Computed values

NaAlSe2S (Cm) / LDA / cell volume per atom: 22.4 Å3/atom
RbAlTe2 (I4/mcm) / SG4 / hole effective mass mh* harmonically averaged over directions: 0.647 mₑ / VRH shear modulus G: 12.16 GPa / E_VRH: 30.04 GPa / elastic constant C11: 31.68 GPa / elastic constant C12: 11.04 GPa
LiLuS2 (P-3m1) / SevenNet-0 (machine-learned potential) (remark: without LO-TO splitting) / maximum zone-center phonon frequency (no LO-TO splitting): 312 cm-1
Ti2ZrS5Se (P3m1) / LDA / cell volume per atom: 19.0 Å3/atom
ordered Cs0.5Rb0.5AsF4 (C2) / HSE06 / calculated bandgap: 6.19 eV
BaMgRh2N2 (P4/mmm), in the unit cell of CaMgRh2N2 / HSE06 / minimum optical phonon frequency ω_min at the Γ point (imaginary modes negative): -69.00 cm-1
Li4BaSb2 (R-3m), on the lattice of Li4BaAs2 / LDA (remark: doubtful: the gap is so narrow that the bands may be crossed or inverted) / calculated bandgap: 0.08 eV
Pd2Ga3 (P-3m1) / MACE-MPA-0 (machine-learned potential) / cell volume per atom: 16.7 Å3/atom
CuPt-ordered Ga0.5Al0.5As, (0001) biaxial strain, ε = -1.5% / GW (G0W0@HSE06) / calculated lowest direct bandgap: 2.325 eV
AgAl3As2Se2 (P-4m2) / PBEsol / E_form: -0.49 eV per atom
Ti2VPd (P42/mmc) / PBEsol / elastic constant C33: 316.9 GPa / elastic constant C44: 58.86 GPa / νH: 0.316 / isotropic aggregate VP: 6.112 km s⁻¹ / aggregate shear-wave velocity VS: 3.172 km s⁻¹ / θD^el: 430.9 K
ordered HgS0.25Se0.5Te0.25 (P4/mmm) / PET-OMat-S (machine-learned potential) / K0: 48 GPa